DFT results

compound & case & theory & remark & result \\
\hline
isolated neutral Mn–Xe diatomic system & lowest-energy state found, with respect to the isolated atoms & scalar-relativistic r2SCAN & not checked against measurements & interaction energy at a separation of 2.2 Å 2.234 eV; interaction energy at a separation of 2.4 Å 1.284 eV; interaction energy at a separation of 2.6 Å 0.787 eV; interaction energy at a separation of 2.8 Å 0.500 eV; interaction energy at a separation of 3 Å 0.321 eV; interaction energy at a separation of 3.25 Å 0.183 eV \\
isolated neutral Ar–Sb diatomic system & lowest-energy state found, with respect to the isolated atoms & scalar-relativistic r2SCAN & not checked against measurements & interaction energy at a separation of 0.25 Å 9557.9 eV; interaction energy at a separation of 0.3 Å 6367.7 eV; interaction energy at a separation of 0.35 Å 4303.0 eV; interaction energy at a separation of 0.4 Å 3024.3 eV; interaction energy at a separation of 0.45 Å 2199.9 eV; interaction energy at a separation of 0.5 Å 1648.8 eV \\
isolated neutral Re–Hg diatomic system & lowest-energy state found, with respect to the isolated atoms & scalar-relativistic Hartree-Fock & not checked against measurements & interaction energy at a separation of 1 Å 337.2 eV; interaction energy at a separation of 1.1 Å 214.0 eV \\
isolated neutral Mg–Cd diatomic system & lowest-energy state found, with respect to the isolated atoms & scalar-relativistic r2SCAN & not checked against measurements & interaction energy at a separation of 0.2 Å 10391.2 eV; interaction energy at a separation of 0.25 Å 6383.3 eV; interaction energy at a separation of 0.3 Å 4208.0 eV; interaction energy at a separation of 0.35 Å 2937.1 eV; interaction energy at a separation of 0.4 Å 2100.0 eV; interaction energy at a separation of 0.45 Å 1512.8 eV \\
isolated neutral He–Sr diatomic system & lowest-energy state found, with respect to the isolated atoms & scalar-relativistic r2SCAN & not checked against measurements & interaction energy at a separation of 0.07 Å 9115.5 eV; interaction energy at a separation of 0.1 Å 5342.0 eV; interaction energy at a separation of 0.125 Å 3713.9 eV; interaction energy at a separation of 0.15 Å 2695.5 eV; interaction energy at a separation of 0.2 Å 1556.1 eV; interaction energy at a separation of 0.25 Å 992.4 eV \\
isolated neutral Be–Ar diatomic system & lowest-energy state found, with respect to the isolated atoms & scalar-relativistic LDA & not checked against measurements & interaction energy at a separation of 3.5 Å -0.040 eV \\
an isolated pair of neutral Hg and Bi atoms & lowest electronic state found, relative to the separate atoms & scalar-relativistic MP2 & not checked against measurements; lacks spin-orbit coupling, which matters here & interaction energy at a separation of 2 Å 5.859 eV; interaction energy at a separation of 2.2 Å 2.490 eV; interaction energy at a separation of 2.4 Å 1.207 eV; interaction energy at a separation of 2.6 Å 0.569 eV; interaction energy at a separation of 2.8 Å 0.226 eV; interaction energy at a separation of 3 Å 0.068 eV \\
an isolated pair of neutral Be and Zn atoms & lowest electronic state found, relative to the separate atoms & scalar-relativistic LDA & not checked against measurements & interaction energy at a separation of 0.35 Å 680.2 eV; interaction energy at a separation of 0.4 Å 489.9 eV; interaction energy at a separation of 0.45 Å 362.3 eV; interaction energy at a separation of 0.5 Å 270.9 eV; interaction energy at a separation of 0.6 Å 153.3 eV; interaction energy at a separation of 0.7 Å 89.06 eV \\
an isolated pair of neutral F and Ar atoms & lowest electronic state found, relative to the separate atoms & scalar-relativistic CCSD(T) & not checked against measurements & interaction energy at a separation of 2.4 Å 0.075 eV \\
isolated neutral F–Cr diatomic system & lowest-energy state found, with respect to the isolated atoms & scalar-relativistic ωB97M-V & not checked against measurements & interaction energy at a separation of 0.9 Å 47.71 eV; interaction energy at a separation of 1 Å 28.47 eV; interaction energy at a separation of 1.1 Å 16.07 eV; interaction energy at a separation of 1.2 Å 7.673 eV; interaction energy at a separation of 1.3 Å 2.044 eV; interaction energy at a separation of 1.4 Å -1.403 eV \\
isolated neutral He–Tl diatomic system & lowest-energy state found, with respect to the isolated atoms & scalar-relativistic Hartree-Fock & not checked against measurements; lacks spin-orbit coupling, which matters here & interaction energy at a separation of 0.6 Å 163.8 eV; interaction energy at a separation of 0.7 Å 100.6 eV; interaction energy at a separation of 0.8 Å 64.58 eV; interaction energy at a separation of 0.9 Å 42.50 eV; interaction energy at a separation of 1 Å 28.19 eV; interaction energy at a separation of 1.1 Å 18.91 eV \\
an isolated pair of neutral K and Nb atoms & lowest electronic state found, relative to the separate atoms & scalar-relativistic r2SCAN & not checked against measurements & interaction energy at a separation of 1.2 Å 57.30 eV; interaction energy at a separation of 1.3 Å 38.67 eV; interaction energy at a separation of 1.4 Å 26.21 eV; interaction energy at a separation of 1.5 Å 17.70 eV; interaction energy at a separation of 1.6 Å 11.88 eV; interaction energy at a separation of 1.8 Å 5.284 eV \\
isolated neutral C–K diatomic system & lowest-energy state found, with respect to the isolated atoms & scalar-relativistic ωB97M-V & not checked against measurements & interaction energy at a separation of 0.1 Å 8559.9 eV; interaction energy at a separation of 0.125 Å 6025.3 eV; interaction energy at a separation of 0.15 Å 4465.3 eV; interaction energy at a separation of 0.2 Å 2683.2 eV; interaction energy at a separation of 0.25 Å 1714.6 eV; interaction energy at a separation of 0.3 Å 1141.9 eV \\
isolated neutral Y–Pd diatomic system & lowest-energy state found, with respect to the isolated atoms & scalar-relativistic Hartree-Fock & not checked against measurements & interaction energy at a separation of 0.7 Å 889.9 eV; interaction energy at a separation of 0.8 Å 535.2 eV; interaction energy at a separation of 0.9 Å 318.9 eV; interaction energy at a separation of 1 Å 192.8 eV; interaction energy at a separation of 1.1 Å 118.8 eV; interaction energy at a separation of 1.2 Å 74.22 eV \\
isolated neutral Sb–Pt diatomic system & lowest-energy state found, with respect to the isolated atoms & scalar-relativistic r2SCAN & not checked against measurements & interaction energy at a separation of 0.4 Å 8594.9 eV; interaction energy at a separation of 0.45 Å 5983.3 eV; interaction energy at a separation of 0.5 Å 4311.5 eV; interaction energy at a separation of 0.6 Å 2401.2 eV; interaction energy at a separation of 0.7 Å 1384.3 eV; interaction energy at a separation of 0.8 Å 820.2 eV \\
isolated neutral Zr–Sb diatomic system & lowest-energy state found, with respect to the isolated atoms & scalar-relativistic LDA & not checked against measurements & interaction energy at a separation of 2.4 Å -4.169 eV \\
isolated neutral Ne–Ca diatomic system & lowest-energy state found, with respect to the isolated atoms & scalar-relativistic r2SCAN & not checked against measurements & interaction energy at a separation of 0.4 Å 943.5 eV; interaction energy at a separation of 0.45 Å 705.0 eV; interaction energy at a separation of 0.5 Å 519.8 eV; interaction energy at a separation of 0.6 Å 288.1 eV; interaction energy at a separation of 0.7 Å 169.4 eV; interaction energy at a separation of 0.8 Å 106.6 eV \\
an isolated pair of neutral Cl and Zr atoms & lowest electronic state found, relative to the separate atoms & scalar-relativistic MP2 & not checked against measurements & interaction energy at a separation of 1.4 Å 20.69 eV; interaction energy at a separation of 1.5 Å 11.82 eV; interaction energy at a separation of 1.6 Å 5.862 eV \\
an isolated pair of neutral B and Mo atoms & lowest electronic state found, relative to the separate atoms & scalar-relativistic PBE0 & not checked against measurements & interaction energy at a separation of 0.4 Å 864.6 eV; interaction energy at a separation of 0.45 Å 624.3 eV; interaction energy at a separation of 0.5 Å 462.1 eV; interaction energy at a separation of 0.6 Å 267.8 eV; interaction energy at a separation of 0.7 Å 159.8 eV; interaction energy at a separation of 0.8 Å 95.04 eV \\
isolated neutral Br–Tl diatomic system & lowest-energy state found, with respect to the isolated atoms & scalar-relativistic PBE0 & not checked against measurements; lacks spin-orbit coupling, which matters here & interaction energy at a separation of 1.1 Å 155.5 eV; interaction energy at a separation of 1.2 Å 100.4 eV; interaction energy at a separation of 1.3 Å 65.44 eV; interaction energy at a separation of 1.4 Å 42.66 eV; interaction energy at a separation of 1.5 Å 27.47 eV; interaction energy at a separation of 1.6 Å 17.19 eV \\
isolated neutral Ta–W diatomic system & lowest-energy state found, with respect to the isolated atoms & scalar-relativistic LDA & not checked against measurements; lacks spin-orbit coupling, which matters here & interaction energy at a separation of 1.1 Å 149.0 eV; interaction energy at a separation of 1.2 Å 86.72 eV; interaction energy at a separation of 1.3 Å 48.87 eV; interaction energy at a separation of 1.4 Å 25.69 eV; interaction energy at a separation of 1.5 Å 11.63 eV; interaction energy at a separation of 1.6 Å 3.345 eV \\
isolated neutral Sr–Re diatomic system & lowest-energy state found, with respect to the isolated atoms & scalar-relativistic PBE0 & not checked against measurements & interaction energy at a separation of 0.8 Å 597.0 eV; interaction energy at a separation of 0.9 Å 366.6 eV; interaction energy at a separation of 1 Å 228.1 eV \\
an isolated pair of neutral Al and Ru atoms & lowest electronic state found, relative to the separate atoms & scalar-relativistic PBE0 & not checked against measurements & interaction energy at a separation of 0.2 Å 10428.8 eV; interaction energy at a separation of 0.25 Å 6390.6 eV; interaction energy at a separation of 0.3 Å 4178.8 eV; interaction energy at a separation of 0.35 Å 2893.9 eV; interaction energy at a separation of 0.4 Å 2081.8 eV; interaction energy at a separation of 0.45 Å 1500.6 eV \\
an isolated pair of neutral Pt and Pb atoms & lowest electronic state found, relative to the separate atoms & scalar-relativistic PBE0 & not checked against measurements & interaction energy at a separation of 0.45 Å 8287.4 eV; interaction energy at a separation of 0.5 Å 5765.9 eV; interaction energy at a separation of 0.6 Å 3031.5 eV; interaction energy at a separation of 0.7 Å 1712.8 eV; interaction energy at a separation of 0.8 Å 1009.1 eV; interaction energy at a separation of 0.9 Å 615.3 eV \\